First-principles data

| formula | symmetry | case | theory | remark | electron affinity [eV] |
|---|---|---|---|---|---|
| BiCuYb (10$\bar{1}$0) surface | P6$_{3}$mc, No. 186 | 4.0 Å slab | v2-sregTM | 4f levels left out | 3.49 |
| Hf$_{3}$Lu$_{4}$O$_{12}$ (010) surface | P$\bar{1}$, No. 2 | 12.1 Å slab | r2SCAN | - | 2.08 |
| InCuMg$_{2}$S$_{4}$ (100) surface | I$\bar{4}$2m, No. 121 | 14.0 Å slab | r2SCAN | - | 3.73 |
| CdI2-type hafnium diselenide | - | ultrathin sheet, 4-layer slab | LDA | - | 5.38 |